formula; symmetry; method; V/N [Å³ per atom]
LiMnSiO4; Imma; r2SCAN; 9